crystal & space group & case & method & remark & result \\
\hline
orthorhombic ZnTeO3 & Pbca, no. 61 & for T = 300 K & r²SCAN & - & median free path (heat carriers) 18 nm; median speed (heat carriers) 1.9 km/s; median lifetime (heat carriers) 7.8 ps \\
cubic Ba4SiP4 & P-43n, no. 218 & - & r2SCAN+rVV10 & - & vibrational free energy (50 K) 30 meV/atom; vibrational free energy (100 K) 25 meV/atom; vibrational free energy (200 K) 2 meV/atom; vibrational free energy (298 K) -31 meV/atom; vibrational free energy (600 K) -174 meV/atom; vibrational free energy (1000 K) -424 meV/atom \\
kesterite Cu2ZnSiSe4 & - & - & r²SCAN & - & largest shear thickness coupling k2 0.1 %; largest clamped film e31f 0.07 C/m²; largest harvesting figure 0.05 GPa \\
tetragonal Sr2MgWO6 & - & - & r²SCAN & - & band gap's slope at 300 K (by vibrations at a fixed lattice) -0.59 meV/K; band gap's zero point shift (by vibrations at a fixed lattice) -539 meV; band gap's shift at 300 K (by vibrations at a fixed lattice) -631 meV \\
rocksalt ScS & - & S 2p3/2 core level & HSE & - & binding energy from the Fermi level 163.12 eV \\
tetragonal Ag3SbSe4 & I-42m, no. 121 & - & r2SCAN+rVV10 & has imaginary modes & most imaginary phonon frequency -17 cm-1 \\
AgSc5Te8 & F-43m & - & r2SCAN+rVV10 & - & isochoric specific heat at 298 K 0.248 J/(g K) \\
hexagonal ordered In0.25Al0.75Te & P6_3mc, no. 186 & - & r2SCAN+rVV10 & without LO-TO splitting & top optical phonon 433 cm-1 \\